DFT results

According to r2SCAN meta-GGA, AgC2N3 (Pnma) (at 6 GPa) has a mean electron mass of 0.71 electron masses.
According to r2SCAN meta-GGA, Na$_{6}$Tl$_{3}$SbAs$_{2}$O$_{12}$ (I222) (remark: doubtful) has a mean electron mass of 1.51 electron masses.
At the GGA-PBEsol level, TiLaNO$_{2}$ (I2$_{1}$2$_{1}$2$_{1}$) ((001) biaxial strain, ε = +3%) shows a mean electron mass of 0.93 electron masses.
At the r2SCAN meta-GGA level, V$_{2}$Mg$_{3}$Se$_{8}$ (R$\bar{3}$m) (remark: doubtful) shows a mean electron mass of 1.05 electron masses.
At the GGA-PBEsol level, Al$_{2}$Hg$_{3}$Se$_{6}$ (R3) shows a mean electron mass of 0.10 electron masses.
According to r2SCAN+D3(BJ), C$_{10}$H$_{12}$P$_{2}$O$_{4}$ (P$\bar{1}$) (1 GPa) has a mean electron mass of 1.41 electron masses.
According to r2SCAN meta-GGA, Be₂HgZnTeSe₃ (#8) has a mean electron mass of 0.15 electron masses.
According to r2SCAN meta-GGA, Zn$_{4}$S$_{2}$SeTe (Aem2) has a mean electron mass of 0.15 electron masses.
According to r2SCAN+rVV10, Mg2Ge5ZnO8 (P4mm) (remark: doubtful: the gap is so narrow that the bands may be inverted) has a mean electron mass of 0.45 electron masses.
According to GGA-PBEsol, Ba2YNbO6 (Fm-3m) (+1.6% biaxial strain in the (001) plane) (remark: doubtful) has a mean electron mass of 0.68 electron masses.
At the r2SCAN meta-GGA level, MnLaSbO$_{6}$ (P312) (6 GPa) shows a mean electron mass of 1.34 electron masses.
At the HSE06 hybrid DFT level, BiGaMg$_{2}$O$_{6}$ (R3) shows a mean electron mass of 0.36 electron masses.
At the rVV10 level, C$_{4}$O$_{2}$S$_{4}$ (P2$_{1}$/c) (1.5 GPa) (remark: doubtful) shows a mean electron mass of 3.60 electron masses.
At the DFT-LDA level, GaInSe$_{2}$ (P4$_{2}$/m) shows a mean electron mass of 0.25 electron masses.
At the GGA-PBEsol level, In$_{2}$CdSiO$_{6}$ (R3) (62% unlike-species pairs, R3 ordering) shows a mean electron mass of 0.20 electron masses.
According to r2SCAN meta-GGA, Ba2AlNbO6 (Fm-3m) (remark: doubtful) has a mean electron mass of 1.01 electron masses.
According to GLLB-SC, Mg$_{2}$SeS (P$\bar{4}$m2) (-3% uniaxial deformation along [100]) has a mean electron mass of 0.29 electron masses.
According to AK13, ZnSnSeTe (P6$_{3}$mc) (remark: doubtful) has a mean electron mass of 0.45 electron masses.
At the GGA-PBEsol level, MnMoO$_{4}$ (manganese molybdate) (P4/nbm) (remark: not the ground state; doubtful: the gap is so narrow that the bands may be inverted) shows a mean electron mass of 0.60 electron masses.
At the r2SCAN meta-GGA level, Ga$_{2}$AlIn$_{2}$P$_{4}$As (Cm) (+1.2% uniaxial deformation along [100]) shows a mean electron mass of 0.12 electron masses.
According to rVV10, C$_{6}$H$_{5}$BrN$_{2}$ (P$\bar{1}$) (2 GPa) (remark: doubtful) has a mean electron mass of 1.94 electron masses.
At the GGA-PBEsol level, TlNO$_{2}$ (thallium nitrite) (P3$_{1}$21) ((0001) biaxial strain, ε = -1.2%) shows a mean electron mass of 0.94 electron masses.
According to HSE06 hybrid DFT, AlK$_{3}$P$_{2}$ (C2/c) has a mean electron mass of 0.33 electron masses.
According to r2SCAN meta-GGA, rhodochrosite (manganese carbonate) (+1% uniaxial deformation along [0001]) has a mean electron mass of 1.39 electron masses.